1. amorphous In2O3, O atom (bonded to 3 In; 3.34 Å from the defect) at an O vacancy (charge +2; the missing O was bonded to 4 In; nearest metals In at 2.1 Å, In at 2.3 Å, In at 2.6 Å, In at 2.7 Å and In at 3.3 Å): DFT (r2SCAN) (remark: not checked against measurements; a learned potential made the glass; without the cell's charged background, about 0.2 eV higher per unit of positive charge; with the core hole its sign may differ) initial-state contribution to the O 1s binding energy shift from the average over O atoms in the defect-free film -0.09 eV, defect-induced initial-state shift in the O 1s binding energy of the same atom 0.04 eV
2. amorphous In-Zn oxide (In:Zn = 1:2), O atom (bonded to 1 In and 3 Zn; 2.90 Å from the defect) at an O vacancy (charge 0; the missing O was bonded to 4 Zn; nearest metals Zn at 1.6 Å, Zn at 1.7 Å, Zn at 1.8 Å, Zn at 2.4 Å and Zn at 3.4 Å): DFT (r2SCAN) (remark: not checked against measurements; a learned potential made the glass; with the core hole its sign may differ) initial-state contribution to the O 1s binding energy shift from the average over O atoms in the defect-free film -0.37 eV, defect-induced initial-state shift in the O 1s binding energy of the same atom -0.05 eV
3. non-crystalline In-Zn oxide of metal composition In:Zn = 1:1, O atom (bonded to 1 In and 3 Zn; 3.10 Å from the defect) at an O vacancy with one H 2.3 Å away (charge -1; as H on metal; the missing O was bonded to 1 In and 3 Zn; the metals nearest to the vacant site are In at 1.5 Å, Zn at 1.7 Å, Zn at 1.9 Å, Zn at 2.4 Å and Zn at 3.4 Å): DFT (r2SCAN) (remark: not checked against measurements; a learned potential made the glass; it may ionize in a larger cell; metals trap two of the electrons, and in HSE06 such forms are almost never as stable as charge +1; without the cell's charged background, about 0.2 eV higher per unit of positive charge; with the core hole its sign may differ) initial-state contribution to the O 1s binding energy shift from the average over O atoms in the defect-free film 0.32 eV, defect-induced initial-state shift in the O 1s binding energy of the same atom 0.28 eV
4. amorphous form of Ga₂O₃, O atom (bonded to 3 Ga; to 4 Ga without the defect; 1.97 Å from the defect) at an O vacancy (charge +2; the missing O was bonded to 3 Ga; nearest metals Ga at 1.9 Å, Ga at 1.9 Å, Ga at 2.0 Å, Ga at 3.1 Å and Ga at 3.2 Å): DFT (r2SCAN) (remark: not checked against measurements; a learned potential made the glass; without the cell's charged background, about 0.2 eV higher per unit of positive charge; with the core hole its sign may differ) initial-state contribution to the O 1s binding energy shift from the average over O atoms in the defect-free film -0.14 eV, defect-induced initial-state shift in the O 1s binding energy of the same atom 0.06 eV